Calculated properties

## Ru(0001) (bare) against a-Si3N4 terminated by NH2 at 4.3 per nm² and NH at 4.3 per nm², initial uptake of (diisopropylamino)silane after the inhibitor (dimethylamino)trimethylsilane (100 Pa; a layer with a one-molecule gap in each cell wherever it stays), precursor partial pressure 10 Pa
transition-state theory on r2SCAN+rVV10 (no better than guessing on published processes) results
remark: this method missed its lab check on sticking probabilities; first steps on ideal surfaces, not a film's selectivity; one patch of a glass that a learned potential made; the slab has a lower form; this approach missed its lab check on selectivity; uptake on Ru(0001) may be too high; uptake on Si3N4 may be too low
log10 of the uptake rate on Ru(0001) over that on Si3N4 (150 °C): 12.6
log10 of the uptake rate on Ru(0001) over that on Si3N4 (250 °C): 11.4
log10 of the uptake rate on Ru(0001) over that on Si3N4 (350 °C): 10.6